Calculated properties

Pd2Co3 [No. 123] | EAM (force field) (remark: without LO-TO splitting) | top optical phonon: 286 cm-1
wurtzite AlP [P63mc], -1.5% biaxial strain in the (0001) plane | DFT (LDA) (remark: without LO-TO splitting) | top optical phonon: 451 cm-1
GaPdBr6 [No. 2] | PET-MAD-S 1.6 (machine-learned potential) (remark: doubtful; without LO-TO splitting) | top optical phonon: 202 cm-1
HgAu2SiSe4 [No. 121] | WC (remark: without LO-TO splitting) | top optical phonon: 382 cm-1
CdAg2SiS4 [No. 121] | DFT (r2SCAN) (remark: without LO-TO splitting) | top optical phonon: 503 cm-1
In4Ti5Si [No. 123] | MACE-MPA-0 (machine-learned potential) (remark: without LO-TO splitting) | top optical phonon: 323 cm-1
Ga6As5Sb [No. 156] | DFT-PBEsol (remark: without LO-TO splitting) | top optical phonon: 266 cm-1
SnCoIrV [No. 216] | SevenNet-0 (machine-learned potential) (remark: without LO-TO splitting) | top optical phonon: 160 cm-1
PtCaSi3 [No. 65] | PET-OMat-S (machine-learned potential) (remark: without LO-TO splitting) | top optical phonon: 469 cm-1
Sn6GeSi5 [No. 156] | PET-MAD-S 1.6 (machine-learned potential) (remark: without LO-TO splitting) | top optical phonon: 459 cm-1
Sr3Sb2O8 [R-3m] | DFT-PBEsol (remark: without LO-TO splitting) | top optical phonon: 807 cm-1
SnSi5 [No. 13] | DFT-PBEsol (remark: without LO-TO splitting) | top optical phonon: 489 cm-1